First-principles data

Within r2SCAN+rVV10, a freestanding ZrO2 membrane with (011) faces and 8 cation layers, derived from the monoclinic P21/c polymorph (H2O coverage of 3 per 38 Å² on each side) (remark: not checked against measurements) is found to have an E_rel w.r.t. monoclinic P21/c bulk and H2O(g) at 0 K of -56.7 meV per cation.
a freestanding Hf0.5Zr0.5O2 membrane with (011) faces and 8 cation layers, derived from the monoclinic P21/c polymorph (interleaved Hf and Zr planes, top and bottom surfaces each with 3 H2O adsorbed per 38 Å² cell) was studied in PBEsol on r2SCAN+rVV10 geometries (remark: not checked against measurements), where its E_rel w.r.t. monoclinic P21/c bulk and H2O(g) at 0 K equals -76.0 meV per cation.
Within HSE06 on r2SCAN+rVV10 geometries, an unsupported (110) nanosheet comprising 2 cationic layers of t-HfO2 (P42/nmc) (indexing cell 3.6 Å × 3.6 Å × 5.2 Å, H2O uptake of 2 per 26 Å² per side) (remark: not checked against measurements) is found to have an E_rel w.r.t. monoclinic P21/c bulk and H2O(g) at 0 K of 48.3 meV per cation and an E(parent bulk) − E(monoclinic P21/c bulk) of 154.7 meV per cation.